First-principles data

We ran r²SCAN+rVV10 on Mg₇InBi₆ in R3, rhombohedral and found that its band centre from the Fermi level (filled shells, Bi 6p) is -1.86 eV.

When La₂AsS in R3̄m, rhombohedral is calculated with r²SCAN+rVV10, the band centre from the Fermi level (filled shells, As 4p) is -2.54 eV, the electrons per atom (filled shells, S 3p) is 4.6 and the band centre from the Fermi level (filled shells, S 3p) is -4.48 eV.

When CuGaTiSe₃ in Cmcm, orthorhombic is calculated with DFT-r2SCAN, the band centre from the Fermi level (filled shells, Ti 3d) is -2.94 eV, the electrons per atom (filled shells, Se 4p) is 4.6 and the band centre from the Fermi level (filled shells, Se 4p) is -3.59 eV.

When Y₄GeBiTe₂ in P2/m, monoclinic is calculated with r²SCAN+rVV10, the band centre from the Fermi level (filled shells, Bi 6s) is -11.42 eV, the electrons per atom (filled shells, Bi 6p) is 3.8, the band centre from the Fermi level (filled shells, Bi 6p) is -2.80 eV, the electrons per atom (filled shells, Te 5s) is 1.7, the band centre from the Fermi level (filled shells, Te 5s) is -12.44 eV and the electrons per atom (filled shells, Te 5p) is 4.6.

We ran DFT-r2SCAN on Hf₄TlInC₂ in P6̄m2, hexagonal and found that its band centre from the Fermi level (filled shells, In 5s) is -5.42 eV, its electrons per atom (filled shells, In 5p) is 2.2, its band centre from the Fermi level (filled shells, In 5p) is -2.54 eV, its electrons per atom (filled shells, C 2p) is 3.3 and its band centre from the Fermi level (filled shells, C 2p) is -3.68 eV.

We ran r²SCAN+rVV10 on WMo₂Te₂S₄ in P3m1, trigonal and found that its band centre from the Fermi level (filled shells, Te 5p) is -3.64 eV, its electrons per atom (filled shells, S 3p) is 4.3 and its band centre from the Fermi level (filled shells, S 3p) is -4.70 eV.

We ran DFT-r2SCAN on Ce2CuMnS5 in Cmc21 and found that its band centre from the Fermi level (filled shells, Mn 3d) is -3.11 eV, its electrons per atom (filled shells, S 3p) is 4.7 and its band centre from the Fermi level (filled shells, S 3p) is -3.20 eV.

We ran r²SCAN+rVV10 on K₂MnU₂Te₆ in C2/m, monoclinic and found that its band centre from the Fermi level (filled shells, U 5f) is -0.83 eV, its electrons per atom (filled shells, Te 5s) is 1.7, its band centre from the Fermi level (filled shells, Te 5s) is -10.68 eV, its electrons per atom (filled shells, Te 5p) is 4.6 and its band centre from the Fermi level (filled shells, Te 5p) is -2.26 eV.

When HfTeSe in P2₁/m, monoclinic is calculated with r²SCAN+rVV10, the band centre from the Fermi level (filled shells, Se 4p) is -3.51 eV.

We ran DFT-r2SCAN on Er₂Fe₂Si₂C in C2/m, monoclinic and found that its band centre from the Fermi level (filled shells, C 2p) is -3.87 eV.

When La₇P₅S in Cmcm, orthorhombic is calculated with r²SCAN+rVV10, the band centre from the Fermi level (filled shells, S 3p) is -4.50 eV.

We ran DFT-r2SCAN on EuZn₂P₂ in P3̄m1, trigonal and found that its band centre from the Fermi level (filled shells, P 3p) is -3.67 eV.

We ran r²SCAN+rVV10 on Y₃BiP₂ in P3̄m1, trigonal and found that its band centre from the Fermi level (filled shells, P 3p) is -2.79 eV.

We ran DFT-r2SCAN on Sc2CAs in P63/mmc and found that its band centre from the Fermi level (filled shells, As 4p) is -2.63 eV.

We ran DFT-r2SCAN on Y4GaCBi in Cmcm and found that its band centre from the Fermi level (filled shells, C 2p) is -2.51 eV, its electrons per atom (filled shells, Bi 6s) is 1.6, its band centre from the Fermi level (filled shells, Bi 6s) is -11.52 eV, its electrons per atom (filled shells, Bi 6p) is 3.8 and its band centre from the Fermi level (filled shells, Bi 6p) is -3.07 eV.

When Hf₂V₄Ga₃C₃ in C2/c, monoclinic is calculated with DFT-r2SCAN, the band centre from the Fermi level (filled shells, Ga 4p) is -3.75 eV, the electrons per atom (filled shells, C 2p) is 3.3 and the band centre from the Fermi level (filled shells, C 2p) is -4.40 eV.